First-principles data

| formula | symmetry | system | method | remark | substitution energy [eV] |
|---|---|---|---|---|---|
| SnSi5C6 | #115 | gallium on the tin site, 1 of 4 replaced | r²SCAN | - | -0.8 |
| BaFe2B2O7 | R32 | N substituting for O (2-fold site), 1 in 28 | mBEEF | not the ground state; doubtful: it includes the strain energy of another functional's geometry | 4.9 |
| HfTi5N5 | #12 | tungsten on the hafnium site, 1 of 4 replaced | HSE | doubtful: it includes the strain energy of another functional's geometry | 3.4 |
| In5AlN5As | #156 | zinc on the aluminum site, 1 of 4 replaced | GGA-PBEsol | doubtful | 2.0 |
| Pt3Bi2Se2 | #199 | palladium on the platinum site, 1 of 12 replaced | HSE | doubtful: it includes the strain energy of another functional's geometry | -0.2 |
| Sr2Au4ZnSi3 | #21 | aluminum on the silicon site (5-fold site), 1 of 9 replaced | HSE | - | -0.4 |
| In3S4 | #141 | cadmium on the indium site (6-fold site), 1 of 12 replaced | GGA-PBEsol | - | -0.5 |
| ordered CdSe0.375Te0.625 | #8 | manganese on the cadmium site (site 5 of 5), 1 of 16 replaced | PET-OMat-S (machine-learned potential) | - | 0.6 |
| ordered Ba2.5Sr0.5Mg2 | #123 | yttrium on the barium site (4-fold site), 1 of 20 replaced | vdW-DF2 | doubtful: it includes the strain energy of another functional's geometry | 0.7 |
| Ti2WNi | #225 | molybdenum on the titanium site, 1 of 16 replaced | GGA-PBEsol | - | 0.4 |
| CuHfNS | #166 | oxygen on the sulfur site, 1 of 8 replaced | LDA | doubtful: it includes the strain energy of another functional's geometry | -1.2 |
| Ta4NbMo2C7 | #8 | manganese on the molybdenum site (site 1 of 2), 1 of 6 replaced | HSE | - | 0.5 |
| Nb2O2F3 | #15 | sulfur on the oxygen site, 1 of 8 replaced | GGA-PBEsol | - | 3.5 |
| Ca4PBr5 | #12 | germanium on the phosphorus site, 1 of 4 replaced | GGA-PBEsol | - | 2.6 |
| Ta2NbW5 | P-4m2 | Ti substituting for Nb, 1 in 4 | PET-OMat-S (machine-learned potential) | - | 0.0 |
| Sc2Cu2Zn3 | #12 | aluminum on the zinc site (12-fold site), 1 of 12 replaced | r2SCAN+rVV10 | doubtful: it includes the strain energy of another functional's geometry | -0.2 |